DFT results

r²SCAN predicts that trigonal BaCu2Te4Ti [P3_121] has a magnetic moment of 0.00 μB per atom. Boltzmann equation in the hybrid HSE06 gives orthorhombic Ga4Ge4Ir4OsRuZn2 [Pnn2] (temperature: 300) (remark: k-mesh untested) a directionally averaged HSE06 κ_L at 300 K of 1.67 W m⁻¹ K⁻¹. r²SCAN predicts that the (301) surface plane of orthorhombic CaGdO7TaTi [Imma] has a surface energy of 1.35 J/m2. OFR2 predicts that cubic GaIrMn2 [F-43m] has a magnetic moment of 0.50 μB per atom. HSE gives Ba4SrO5 [I4/m] a calculated E_g (direct) of 3.47 eV, a density ρ of 5.85 g/cc and an energy relative to competing phases of 14 meV atom⁻¹. r²SCAN gives rhombohedral calcium zirconium borate [R-3] a density ρ of 3.64 g/cc, an energy relative to competing phases of 9 meV atom⁻¹ and an E_coh of 6.89 eV per atom. r²SCAN predicts that orthorhombic B5BeTi3 [Imma] has an incompressibility of 227 GPa. r2SCAN+U gives Cu4O3 [I41/amd] (temperature: 300, grain: 50) (remark: without scattering by spins) a maximum directional κ_L at 300 K from the r2SCAN+U phonon Boltzmann transport equation of 15.95 W m⁻¹ K⁻¹, a κ_l,avg (300 K, isotopically pure, BTE, r²SCAN+U) of 14.48 W m⁻¹ K⁻¹, a r2SCAN+U phonon thermal conductivity in the a direction at 300 K from Boltzmann transport theory of 15.95 W m⁻¹ K⁻¹, a b-axis κ_L at 300 K from the phonon BTE with r2SCAN+U of 15.95 W m⁻¹ K⁻¹ and a phonon thermal conductivity in the c direction at 300 K from the BTE with r2SCAN+U force constants of 10.24 W m⁻¹ K⁻¹.